Calculated properties

formula  case  method  remark  O 1s binding energy (referenced to the vacuum level of the adsorbate-free surface, calibrated to one measured line) [eV]  O 1s binding energy shift relative to the substrate peak [eV]
am-SiO2 with a surface concentration of 4.1 Si-CH3 moieties per nm²  O atom (in NO; bonded to N, and to Si of the surface) of reacted NO (turned into CH3NO (with CH3 from the slab, on Si)), coverage = 0.69/nm2  PBEsol ΔSCF on r²SCAN+rVV10 geometries  its lab check passed, but had no case like this; one small patch, and a learned potential made the glass; other products may be lower  538.36  1.05
hydroxyl-covered monoclinic HfO2(-111) with OH densities of 2.3 nm⁻² (terminal) and 2.3 nm⁻² (bridging)  surface O atom (bonded to H and 3 Hf; donating an H bond to Cl; 1.1 Å below the adsorbate-free surface's top heavy atom) beside reacted SiMeCl3 (split into CH3Cl2Si (on Hf and O) and Cl (on Hf)), coverage = 0.76/nm2  PBEsol ΔSCF on r²SCAN+rVV10 geometries  its lab check passed, but had no case like this; other products may be lower  536.87  1.52